{"compound": "WMoSe3Te", "space_group": "C2/m", "system": "sheet, 2 layers", "method": "HSE06@PBE", "calculated Eg (direct) [eV]": 1.660}